| Crystal | Case | Method | Remark | Result |
|---|---|---|---|---|
| gaseous Ru(acnac)3 | acnac: 4-methylamino-3-penten-2-onato | ωB97M-V//PBE0-D3(BJ) | - | ground-state multiplicity 2 |
| gaseous NH⁺ | cation of: imidogen | ωB97M-V//ωB97X-D3(BJ) | a ground state's spin is unsure | ground-state spin multiplicity (2S + 1) 2 |
| gaseous BBr | - | ωB97M-V//PBE0-D3(BJ) | - | ground-state multiplicity 1 |
| gaseous PtBr2(CO) | name: dibromo(carbonyl)platinum | ωB97M-V//ωB97X-D3(BJ) | - | ground-state spin multiplicity (2S + 1) 1 |
| gaseous RuO2(OH)⁻ | anion of: hydroxodioxoruthenium | ωB97M-V//ωB97X-D3(BJ) | - | ground-state spin multiplicity (2S + 1) 1 |
| gaseous ZrCl(OMe)⁺ | cation of: chloro(methoxo)zirconium | ωB97M-V//ωB97X-D3(BJ) | - | ground-state spin multiplicity (2S + 1) 2 |
| gaseous Rh(dmae)2 | name: bis(2-dimethylaminoethoxo)rhodium | ωB97M-V//ωB97X-D3(BJ) | - | ground-state spin multiplicity (2S + 1) 2 |
| gaseous Hf(NEtMe)3⁺ | rearranged, cation of: tris(ethylmethylamido)hafnium | ωB97M-V//ωB97X-D3(BJ) | - | ground-state spin multiplicity (2S + 1) 1 |
| gaseous Co(mmp)3 | mmp: 1-methoxy-2-methyl-2-propoxo | ωB97M-V//PBE0-D3(BJ) | a ground state's spin is unsure | ground-state multiplicity 5 |
| gaseous CuH(hfac)⁺ | rearranged, cation of: (hexafluoroacetylacetonato)hydridocopper | ωB97M-V//ωB97X-D3(BJ) | - | ground-state spin multiplicity (2S + 1) 1 |
| gaseous TaCl2(NH2)⁻ | anion of: amidodichlorotantalum | ωB97M-V//ωB97X-D3(BJ) | a ground state's spin is unsure | ground-state spin multiplicity (2S + 1) 2 |
| gaseous RuFCl2⁺ | cation of: dichlorofluororuthenium | ωB97M-V//ωB97X-D3(BJ) | a ground state's spin is unsure | ground-state spin multiplicity (2S + 1) 3 |
| gaseous MoSF2⁻ | anion of: difluorosulfidomolybdenum | ωB97M-V//ωB97X-D3(BJ) | - | ground-state spin multiplicity (2S + 1) 4 |
| gaseous IrCl3Br⁻ | anion of: bromotrichloroiridium | ωB97M-V//ωB97X-D3(BJ) | - | ground-state spin multiplicity (2S + 1) 3 |
| gaseous IrO(OH)⁻ | anion of: hydroxooxoiridium | ωB97M-V//ωB97X-D3(BJ) | - | ground-state spin multiplicity (2S + 1) 2 |
| gaseous IrOBr2 | name: dibromooxoiridium | ωB97M-V//ωB97X-D3(BJ) | - | ground-state spin multiplicity (2S + 1) 2 |